DFT results

A Cl atom (bonded to Mo) of intact adsorbed MoCl5 on bare NiAl(110) (coverage 1.08 per nm²) was studied in r2SCAN on r2SCAN+rVV10 geometries (remark: may be in another magnetic state; a charge-transfer final state, so the main line may lie higher), where its net Bader charge of the core-ionized chlorine atom, core-hole charge included equals 0.02 e, its m_spin at the Cl site (core hole present) equals -0.04 μB and its Bader electrons gained by the adsorbate upon core-hole creation (overestimates the charge transfer) equals 0.80. Within r2SCAN on r2SCAN+rVV10 geometries, a Cl atom (bonded to 3 F, and to N of the surface) of intact adsorbed ClF3 on NH₂/NH-terminated β-Si₃N₄(0001) with 6.0 NH₂ nm⁻² and 6.0 NH nm⁻² (coverage 0.67 per nm²) (remark: at best metastable, as a reacted form is lower) is found to have a Bader charge on Cl in the ground state of 1.04 e. A Cl atom (in Cl3Si; bonded to Si) of reacted SiCl4 (split into Cl3Si (on O and Zr) and Cl (on Zr)) on bare (-111) surface of monoclinic ZrO₂ (coverage 0.75 per nm²) was studied in r2SCAN on r2SCAN+rVV10 geometries (remark: other products may be lower), where its Bader charge on Cl in the ground state equals -0.72 e, its net Bader charge of the core-ionized chlorine atom, core-hole charge included equals 0.04 e and its Bader electrons gained by the adsorbate upon core-hole creation (overestimates the charge transfer) equals 0.17. A Cl atom (bonded to 2 Al) of intact adsorbed Al2Cl6 on (101)-oriented α-cristobalite SiO₂ with a single-silanol surface concentration of 4.9 × 10¹⁴ cm⁻² (coverage 0.61 per nm²) was studied in r2SCAN on r2SCAN+rVV10 geometries (remark: partly dissociated, with a bond stretched by over 18%; at best metastable, as a reacted form is lower), where its Bader charge on Cl in the ground state equals -0.82 e, its net Bader charge of the core-ionized chlorine atom, core-hole charge included equals -0.06 e and its Bader electrons gained by the adsorbate upon core-hole creation (overestimates the charge transfer) equals 0.06. A Cl atom (bonded to Al; accepting an H bond from O; one of 3 alike) of intact adsorbed AlCl3 on am-Al₂O₃ with a surface OH concentration of 7.2 per nm² (coverage 0.90 per nm²) was studied in r2SCAN on r2SCAN+rVV10 geometries (remark: one small patch, and a learned potential made the glass; the surface is metastable, as it has a lower form; a bond of the surface opens), where its Bader charge on Cl in the ground state equals -0.81 e, its net Bader charge of the core-ionized chlorine atom, core-hole charge included equals 0.03 e, its Bader electrons gained by the adsorbate upon core-hole creation (overestimates the charge transfer) equals 0.09 and its spread of initial-state Cl 2p3/2 binding-energy shifts over like sites (maximum minus minimum) equals 0.33 eV. A Cl atom (in Cl5Si2; bonded to Si; one of 5 alike) of the adsorbed product of the step Si-H* + Si2Cl6 → Si-Si(SiCl3)Cl2* + HCl (SiCl3 = trichlorosilyl) on (2×1)-reconstructed Si(100) surface with each dimer atom capped by one H (coverage 0.85 per nm²) was studied in r2SCAN on r2SCAN+rVV10 geometries (remark: the product may have lower forms), where its Bader charge on Cl in the ground state equals -0.73 e, its net Bader charge of the core-ionized chlorine atom, core-hole charge included equals 0.02 e, its Bader electrons gained by the adsorbate upon core-hole creation (overestimates the charge transfer) equals 0.37 and its spread of initial-state Cl 2p3/2 binding-energy shifts over like sites (maximum minus minimum) equals 0.11 eV. Within r2SCAN on r2SCAN+rVV10 geometries, a Cl atom (bonded to 3 Ru of the surface) of the adsorbed product of the step HfCl4 → HfCl3* + Cl* on Ru(0001)-p(2×2)-O (θ = 1/4, hcp sites) (coverage 0.99 per nm²) (remark: the product may have lower forms) is found to have a Bader charge on Cl in the ground state of -0.42 e, a net Bader charge of the core-ionized chlorine atom, core-hole charge included of 0.00 e and a Bader electrons gained by the adsorbate upon core-hole creation (overestimates the charge transfer) of 0.63. Within r2SCAN on r2SCAN+rVV10 geometries, a Cl atom (in AlCl2; bonded to Al, and to Ru of the surface) of reacted AlCl3 (split into AlCl2 (on Ru) and Cl (on Al and Ru)) on bare RuAl(110) (coverage 1.00 per nm²) (remark: other products may be lower) is found to have a Bader charge on Cl in the ground state of -0.71 e, a net Bader charge of the core-ionized chlorine atom, core-hole charge included of -0.10 e and a Bader electrons gained by the adsorbate upon core-hole creation (overestimates the charge transfer) of 0.64. A Cl atom (bonded to 3 Mo of the surface) of reacted SiMe3Cl (split into C3H9Si (on O) and Cl (on Mo)) on Mo(110) surface with a 1/2 ML (2×1) oxygen overlayer in threefold sites (coverage 0.89 per nm²) was studied in r2SCAN on r2SCAN+rVV10 geometries (remark: other products may be lower), where its Bader charge on Cl in the ground state equals -0.57 e, its net Bader charge of the core-ionized chlorine atom, core-hole charge included equals -0.05 e and its Bader electrons gained by the adsorbate upon core-hole creation (overestimates the charge transfer) equals 0.49. A Cl atom (in AlCl2; bonded to Al, and to Ir of the surface) of reacted AlMeCl2 (split into AlCl2 (on Ir and O) and CH3 (on O)) on Ir(111) slab with a p(2×2) array of O adatoms in threefold fcc positions (¼ monolayer) (coverage 0.98 per nm²) was studied in r2SCAN on r2SCAN+rVV10 geometries (remark: other products may be lower), where its Bader charge on Cl in the ground state equals -0.61 e, its net Bader charge of the core-ionized chlorine atom, core-hole charge included equals -0.04 e and its Bader electrons gained by the adsorbate upon core-hole creation (overestimates the charge transfer) equals 0.49. Within r2SCAN on r2SCAN+rVV10 geometries, a Cl atom (bonded to Hf of the surface) of reacted HCl (split into Cl (on Hf) and H (on O)) on amorphous HfO2 with 6.7 OH per nm² (coverage 0.84 per nm²) (remark: one small patch, and a learned potential made the glass; other products may be lower) is found to have a Bader charge on Cl in the ground state of -0.74 e, a net Bader charge of the core-ionized chlorine atom, core-hole charge included of 0.05 e and a Bader electrons gained by the adsorbate upon core-hole creation (overestimates the charge transfer) of 0.21. Within DFT (r2SCAN), a Cl interstitial defect in ditantalum nitride (Ta₂N) (No. 162) (another low site, Cl next to 6 Ta and 8 N, 2.16 Å from the nearest ideal Ta site) is found to have a q_Bader(Cl) of -0.91 e and a Bader atomic volume of chlorine of 13.8 Å³.